Calculated properties

Q: What does G0W0@ωB97X-D3(BJ)//ωB97X-D3(BJ) give for gaseous HfCl3(NiPr2) (name: trichloro(diisopropylamido)hafnium) (remark: not checked against measurements)?
A: The binding energy of occupied level 19 counted down from the HOMO, degenerate levels counted once is 20.4 eV, the binding energy of occupied level 20 counted down from the HOMO, degenerate levels counted once is 22.8 eV, the binding energy of occupied level 21 counted down from the HOMO, degenerate levels counted once is 23.5 eV, the binding energy of occupied level 22 counted down from the HOMO, degenerate levels counted once is 24.3 eV, the binding energy of occupied level 23 counted down from the HOMO, degenerate levels counted once is 25.4 eV and the binding energy of occupied level 24 counted down from the HOMO, degenerate levels counted once is 28.0 eV.

Q: What does G0W0@ωB97X-D3(BJ)//ωB97X-D3(BJ) give for gaseous GeH(NMe2)2 (name: bis(dimethylamido)hydridogermanium) (remark: not checked against measurements)?
A: The binding energy of occupied level 19 counted down from the HOMO, degenerate levels counted once is 22.8 eV and the binding energy of occupied level 20 counted down from the HOMO, degenerate levels counted once is 27.4 eV.

Task: estimate the G0W0@ωB97X-D3(BJ)//ωB97X-D3(BJ) result for gaseous Ru(allyl)Cl(CO)3 (name: (allyl)tricarbonylchlororuthenium) (remark: not checked against measurements).
Answer: binding energy of occupied level 19 counted down from the HOMO, degenerate levels counted once 25.9 eV and binding energy of occupied level 20 counted down from the HOMO, degenerate levels counted once 35.4 eV

Task: estimate the G0W0@ωB97X-D3(BJ)//ωB97X-D3(BJ) result for gaseous Ni(dmamp) (name: (1-dimethylamino-2-methyl-2-propoxo)nickel) (remark: not checked against measurements).
Answer: binding energy of occupied level 19 counted down from the HOMO, degenerate levels counted once 12.1 eV, binding energy of occupied level 20 counted down from the HOMO, degenerate levels counted once 12.6 eV, binding energy of occupied level 21 counted down from the HOMO, degenerate levels counted once 12.7 eV, binding energy of occupied level 22 counted down from the HOMO, degenerate levels counted once 13.4 eV, binding energy of occupied level 23 counted down from the HOMO, degenerate levels counted once 13.7 eV and binding energy of occupied level 24 counted down from the HOMO, degenerate levels counted once 14.0 eV

Task: estimate the G0W0@ωB97X-D3(BJ)//ωB97X-D3(BJ) result for gaseous Ir(acac)2 (name: bis(acetylacetonato)iridium) (remark: not checked against measurements).
Answer: binding energy of occupied level 19 counted down from the HOMO, degenerate levels counted once 14.3 eV, binding energy of occupied level 20 counted down from the HOMO, degenerate levels counted once 14.4 eV, binding energy of occupied level 21 counted down from the HOMO, degenerate levels counted once 14.7 eV, binding energy of occupied level 22 counted down from the HOMO, degenerate levels counted once 15.0 eV, binding energy of occupied level 23 counted down from the HOMO, degenerate levels counted once 15.2 eV and binding energy of occupied level 24 counted down from the HOMO, degenerate levels counted once 16.2 eV

Task: estimate the G0W0@ωB97X-D3(BJ)//ωB97X-D3(BJ) result for gaseous Cu(acac)(NCMe) (name: (acetonitrile)(acetylacetonato)copper) (remark: not checked against measurements).
Answer: binding energy of occupied level 19 counted down from the HOMO, degenerate levels counted once 16.9 eV, binding energy of occupied level 20 counted down from the HOMO, degenerate levels counted once 18.4 eV, binding energy of occupied level 21 counted down from the HOMO, degenerate levels counted once 21.7 eV, binding energy of occupied level 22 counted down from the HOMO, degenerate levels counted once 23.1 eV, binding energy of occupied level 23 counted down from the HOMO, degenerate levels counted once 23.7 eV and binding energy of occupied level 24 counted down from the HOMO, degenerate levels counted once 25.8 eV

Task: estimate the G0W0@ωB97X-D3(BJ)//ωB97X-D3(BJ) result for gaseous Ga(C5Me5)Me (name: methyl(pentamethylcyclopentadienyl)gallium) (remark: not checked against measurements).
Answer: binding energy of occupied level 19 counted down from the HOMO, degenerate levels counted once 19.8 eV, binding energy of occupied level 20 counted down from the HOMO, degenerate levels counted once 21.3 eV, binding energy of occupied level 21 counted down from the HOMO, degenerate levels counted once 21.6 eV, binding energy of occupied level 22 counted down from the HOMO, degenerate levels counted once 22.5 eV, binding energy of occupied level 23 counted down from the HOMO, degenerate levels counted once 22.9 eV and binding energy of occupied level 24 counted down from the HOMO, degenerate levels counted once 24.4 eV